Computed values

| formula | theory | calculated bandgap [eV] |
|---|---|---|
| wurtzite-derived BeSiN2 | HSE06+D3 | 6.47 |